Simulation summary

According to DFT (PBEsol), a neutral Rh vacancy in RuRhCo in I4mm (27-atom cell) (remark: doubtful) has a net spin moment of the cell of 7.298 μB.
At the DFT-LDA level, Ga$_2$AlN$_2$P in P6$_3$mc, No. 186 (remark: doubtful: it includes the strain energy of another functional's geometry) shows a formation energy of -0.72 eV/atom.